Calculated properties

Compound, Space group, System, Theory, Remark, Result
the reaction Al(Me-amd)* → Al* + Me-amd* on Al/Cu-terminated η2-CuAl(001) (axes b < c < a), -, "Me-amd: N,N'-dimethylacetamidinate", optB88-vdW//rev-vdW-DF2, "the same calculation in rev-vdW-DF2 missed its lab check; the barrier may be far too high, as the path may not begin at the reactant's lowest pose; DFT didn't follow the whole path", Ea from the adsorbed reactant 0.51 eV
wurtzite-phase Al0.86B0.14N(0001) layer between two rhodium (111) contacts held at the same potential, -, "tFE = 8 cation layers, ordered alloy (minority-cation zigzag chains), Rh (fcc) strained to the FE, abrupt interfaces, single domain", TASK on r2SCAN+rVV10 geometries, the same calculation in HSE06 missed its lab check, φBn at the interface where P points from the electrode into the film 4.58 eV; n-type SBH (polarization into the interface) 3.58 eV; Schottky barrier for holes ΦBp (P away from the contact) 1.50 eV; hole Schottky barrier height with polarization pointing toward the interface 2.49 eV
reaction Ni(dmap)2* → Ni(CH3N(CH3)CH2C(CH3)O)(dmap)* + H* on Ni(111), -, dmap: 1-dimethylamino-2-propoxide, harmonic transition-state theory on RPBE//rev-vdW-DF2, "the reactant is unbound in this method, so this means little", lg(k_fwd/s⁻¹) at 200 °C 9.1; lg(k_fwd/s⁻¹) at 300 °C 10.0; lg(k_fwd/s⁻¹) at 400 °C 10.7
Ir(111)/Pca2_1-Hf0.5Zr0.5O2(111)/Ir(111) junction in short circuit, -, "6 cation planes thick, ordered alloy, fcc Ir strained to fit the film, abrupt single-domain model, polarization counted from cubic fluorite, with 1/2 O removed and 1/2 N added for each outermost cation at its top interface", TASK on r2SCAN+rVV10 geometries, not checked against measurements, difference in electron barrier height averaged over both contacts (upward minus downward polarisation) -0.24 eV
amorphous Al2O3 with an unpassivated surface, -, "ligand transfer O* + NbCl5 → O-NbCl4* + Cl*, which hands Cl to a top Al atom (originally bonded to 3 O), surface area of 1.11 nm² per cell", RPBE//r2SCAN+rVV10, not checked against measurements; one patch of a glass that a learned potential made, reaction energy relative to the separated reactants -0.75 eV
intact O site in the near-interface region of SiO2 on Si(110), -, "0.7 Å into the amorphous SiO2 from interface 1, total charge +1, reaction: H in a bond of the channel → H on the interface's O", HISS + transition-state theory with a kT/h prefactor, one path at one site in one model; the reactants have a lower arrangement; not checked against measurements, "log10 kf (kf in s⁻¹, ZPE-corrected) at 125 °C -5.9; log10 kf (kf in s⁻¹, ZPE-corrected) at 400 °C 2.0"
clean Ru(0001), -, "intact adsorbed (3-aminopropyl)triethoxysilane, surface concentration Γ = 0.63 nm⁻²", r2SCAN on r2SCAN+rVV10 geometries, -, adsorbate-modified work function 3.13 eV
monoclinic zirconium(IV) oxide, -, "point defect Os(Zr), charge 0, spin 1, about C1 symmetry, nucleus: Zr with 7 O at 2.05 to 2.26 Å, 3.19 Å from the atom with the most spin", r2SCAN on HSE06 geometries, -, local spin population from Voronoi analysis 0.003 electrons
amorphous ternary oxide containing indium and gallium in a mole ratio of 2 to 1, -, "O atom (bonded to 3 In and 1 Ga at 2.03 to 2.65 Å), defect-free, melt-quenched sample 3", r2SCAN, such values missed their lab check; a learned potential made the glass, ¹⁷O NMR quadrupolar coupling parameter C_Q 4.20 MHz; EFG tensor asymmetry 0.25
a-SiO2 (4.1 OH/nm²), -, "N atom (in C7H11NZr; bonded to 2 C and Zr; accepting an H bond from O) of the adsorbed product of the step O-H* + O-Zr(C5H5)(NMe2)2* → (O)2Zr(C5H5)(NMe2)* + HNMe2 (earlier: ZrCp(NMe2)3 binds at O-H and loses NMe2 as HNMe2), surface concentration Γ = 0.69 nm⁻²", HSE06 ΔSCF on r2SCAN+rVV10 geometries, "not checked against measurements; one small patch, and a learned potential made the glass; the surface is metastable, as it has a lower form; the product may have lower forms", "N 1s core-level binding-energy shift relative to N bonded to 2 C and Zr in gaseous ZrCp(NMe2)3, averaged over 3 such atoms 1.12 eV"
NbN, P-6m2, interstitial Re, r2SCAN, not checked against measurements, E_sol(Re) vs. bulk Re 12.31 eV
F on O's site in amorphous Ga-Zn oxide (Ga:Zn = 1:2), -, "at an O site originally bonded to Ga at 1.86 Å, Ga at 1.88 Å, Zn at 1.96 Å, Fermi level at the conduction band minimum, against ½F2 and ½O2", HISS, a learned potential made the glass; not checked against measurements; one site in one model, "defect formation energy, q = +1 0.27 eV; defect formation energy, q = -1 0.61 eV"
fcc Cu Σ13 (510)[001] symmetric tilt grain boundary containing In, -, "energetically preferred site, 0.98 nm² of boundary area per solute atom", r2SCAN, -, distance between the indium solute and its closest copper neighbor 2.68 Å; atoms-in-molecules (AIM) charge of the In solute atom 0.50 e; volume of the Voronoi polyhedron around the In solute 15.7 Å3
amorphous In-Ga-Zn-O (In:Ga:Zn = 1:4:1), -, "In atom (neighbours O at 2.04, 2.06, 2.17, 2.22 and 2.57 Å; nearest metal Ga at 3.23 Å; 4.25 Å from the defect) at an O vacancy holding one H (charge 0; as H on metal; the missing O was bonded to 1 In, 1 Ga and 1 Zn; nearest metals In at 1.9 Å, Ga at 1.9 Å, Zn at 2.3 Å, Ga at 3.5 Å and Ga at 3.7 Å)", HSE06 on r2SCAN geometries, a learned potential made the glass; it may ionize in a larger cell; this form is never the stable one in HSE06, integrated s spin density within the atom's PAW sphere 0.029 electrons; atomic p spin population (PAW sphere) 0.003 electrons; spin-up minus spin-down d occupation in the atom's PAW sphere 0.000 electrons
"Si(OEt)4 adsorbed on aminated monoclinic HfO2(001), with 3.8 bridging NH2 and 3.8 bridging OH per nm²", -, "adsorbed without dissociation, 0.95/nm²", HSE06-D3//r2SCAN+rVV10, "not checked against measurements; the surface is metastable, as it has a lower form", adsorbate binding energy Eb (more negative = stronger binding) -1.58 eV
Ni adatom on free-standing monolayer SnS (puckered), -, -, HSE06, "the same atoms are lower as another defect; such sites, shapes and spins missed their lab check", "shortest Ni–S interatomic distance at charge -1 2.14 Å; Ni Bader charge, charge state -1 0.02 e; total magnetic moment (spin only) in charge state -2 0.0 μB; shortest Ni–S interatomic distance at charge -2 2.14 Å; Ni Bader charge, charge state -2 0.01 e"
rhombohedral dibismuth tritelluride, R-3m, point defect Ta(i), HSE06, "a lower state may be missing; spin-orbit coupling matters here, and is left out; less sure for a partly filled d or f shell; a charge may not be stable; this method missed its lab check", (+4/+3) thermodynamic transition level above the valence band edge 0.30 eV; (+4/+3) thermodynamic transition level below the conduction band edge 0.56 eV; (+3/+2) thermodynamic transition level above the valence band edge 0.64 eV; (+3/+2) thermodynamic transition level below the conduction band edge 0.22 eV; (+2/+1) thermodynamic transition level above the valence band edge 0.82 eV; (+2/+1) thermodynamic transition level below the conduction band edge 0.05 eV
InGaZnO4 (R3m) with Te on 11.1% of the Ga sites (1.4×10²¹ cm⁻³), -, "crystal with Ga and Zn in separate layers, periodic array of neutral dopants, at the undoped r2SCAN lattice, site symmetry m, no spin-orbit coupling", TASK on r2SCAN geometries, "not checked against measurements; another form is close in energy, and other methods may prefer it", "theoretical mean energy of the majority-spin Te p level in the gap relative to the VBM 1.72 eV; theoretical lower band edge of the majority-spin Te p defect band within the gap, above EV 1.67 eV; theoretical top of the majority-spin Te p level in the gap above the valence band edge 1.75 eV; filling fraction of the majority-spin Te p impurity level within the gap 100 %; Te weight of the majority-spin Te p gap level 51 %"
"hydroxylated anatase TiO2(001), with 4.7 terminal OH per nm²", -, "N atom (bonded to 2 C, and to Ti of the surface) of intact adsorbed imidazole, coverage 0.78 per nm²", r2SCAN+rVV10, the real surface's full reconstruction is left out, "d_min(N–C) 1.33 Å; maximum N–C bond length 1.38 Å; adsorbate–surface N–Ti bond length 2.23 Å; height along the surface normal, measured from the adsorbate-free slab's topmost heavy atom 0.5 Å"
amorphous In-Zn oxide (In:Zn = 1:5), -, "H atom (of a hydroxyl; nearest O at 0.976 and 1.94 Å; its O has Zn at 2.06 Å (which has 4 O), Zn at 2.14 Å (5 O), Zn at 2.15 Å (4 O)) at interstitial H (charge -1; as a hydroxyl; nearest metals Zn at 2.4 Å, Zn at 2.5 Å, Zn at 2.7 Å, Zn at 2.8 Å and In at 2.8 Å)", r2SCAN, "such values missed their lab check, which had only other elements; a learned potential made the glass; it may ionize in a larger cell; metals trap two of the electrons, and in HSE06 such forms are almost never as stable as charge +1; includes a lasting rearrangement of the glass", nuclear quadrupole coupling constant C_Q of ²H 0.259 MHz; EFG tensor asymmetry 0.03
"Si(110), with one F on each top Si atom", -, "etch step F2(g) → F (on the site's own Si and its neighbour Si) + F (on the site's own Si), with the surface's Si-Si (the named bond) parted (the first reaction of F2 near the Si-Si chain bond of (*Si)(*SiF)SiF2; once the site has reacted with 1 F2), 1.25 nm² cell", rev-vdW-DF2//r2SCAN+rVV10, not checked against measurements, adsorption energy E_ads before reaction (negative = exothermic) -0.12 eV; product energy relative to the separated reactants -6.69 eV
m-ZrO2(010) with TiN(001) top and bottom electrodes and 5.5 additional O atoms per nm², -, N atom (bonded to 5 Ti at 2.05 to 2.12 Å; 2.2 Å from the defect's centre; 4.3 Å into the electrode from the electrode's other outer plane) at a Ti vacancy (4.3 Å into the electrode from the electrode's outer plane) in a stack, LAK ΔSCF on r2SCAN geometries, atoms' shifts narrowly missed their lab check; one small model of the interface, N 1s binding energy shift with respect to the same atom without the defect -0.63 eV
amorphous In-Ga-Zn-O (In:Ga:Zn = 3:2:1), -, "O atom (bonded to 3 Ga; 3.34 Å from the defect) at an O vacancy holding two H (charge +2; as one H on metal and a hydroxyl; the missing O was bonded to 2 In and 1 Ga; nearest metals In at 2.0 Å, In at 2.1 Å, Ga at 2.8 Å, Ga at 3.0 Å and Ga at 3.4 Å)", r2SCAN, such values missed their lab check; a learned potential made the glass, ¹⁷O NMR quadrupolar coupling parameter C_Q 5.19 MHz; EFG tensor asymmetry 0.41
[Sn(C10H12N2O8)(H2O)2] species in an aqueous medium, -, "square antiprismatic, singlet, ligand bound by 2 amine N and 4 carboxyl O; ligand, in any protonation state: ethylenediaminetetraacetate", B3LYP-D4/C-PCM with no outer waters, -, bond length r(O-H) at the H bearing the most positive charge 0.973 Å; ZPE 761.4 kJ mol⁻¹; Sn coordination number 8